NdTaO4 [P2/c] by DFT-r2SCAN -> volumetric mass density 8.13 g cm⁻³, formation energy with respect to competing phases -67 meV/atom
RhYSi [Pnma] by DFT-r2SCAN -> volumetric mass density 6.77 g cm⁻³, formation energy with respect to competing phases -8 meV/atom, cohesive energy 5.85 eV atom⁻¹, DOS at E$_F$ 0.42 per eV per atom
Co$_8$Mn$_3$Si$_5$ [Pm$\bar{3}$m] by DFT-r2SCAN -> volumetric mass density 7.46 g cm⁻³, formation energy with respect to competing phases 5 meV/atom, cohesive energy 4.91 eV atom⁻¹, DOS at E$_F$ 0.19 per eV per atom
YAu2 [I4/mmm] by DFT-r2SCAN -> volumetric mass density 12.81 g cm⁻³, formation energy with respect to competing phases -68 meV/atom, cohesive energy 4.56 eV atom⁻¹, DOS at E$_F$ 0.35 per eV per atom
GaHo$_3$S$_6$ [Cmc2$_1$] by DFT-r2SCAN -> volumetric mass density 5.59 g cm⁻³, formation energy with respect to competing phases -6 meV/atom
Pr3Pt3Sb4 [I-43d] by DFT-r2SCAN -> volumetric mass density 9.96 g cm⁻³, formation energy with respect to competing phases 38 meV/atom, DOS at E$_F$ 0.70 per eV per atom
SnMoO2 [C2/m] by DFT-r2SCAN -> volumetric mass density 6.99 g cm⁻³
PrTl$_3$S$_3$ [P2$_1$/m] by DFT-HSE06 -> volumetric mass density 6.20 g cm⁻³, formation energy with respect to competing phases -14 meV/atom